- Pna21 ZnCl2(010) on R-3m NaYS2(10-14): r2SCAN+rVV10 work of separation 0.55 J/m², shortest distance across 2.28 Å, interface dipole 1.64 eV